InGeP [P3m1] by PET-OMat-S (machine-learned potential) (remark: without LO-TO splitting) => highest optical phonon frequency at Γ 343 cm^-1
Cd2Li2TlRbTe4 [C222] by MACE-MPA-0 (machine-learned potential) (remark: without LO-TO splitting) => highest optical phonon frequency at Γ 282 cm^-1